| compound | method | energy offset of the lowest satellite valley (X or L) [eV] |
|---|---|---|
| InSb at +0.4% strain | HSE with spin-orbit coupling, exact exchange interpolated by composition | 0.721 |
| AlIn₃Sb₄ strained by +1.4% | HSE with spin-orbit coupling, exact exchange interpolated by composition | 0.407 |
| Ga₃InSb₄ strained by −2% | HSE with spin-orbit coupling, exact exchange interpolated by composition | 0.237 |
| In₂AsP strained by −2% | HSE with spin-orbit coupling, exact exchange interpolated by composition | 0.879 |
| GaIn₃As₄ strained by −1.5% | HSE with spin-orbit coupling, exact exchange interpolated by composition | 0.571 |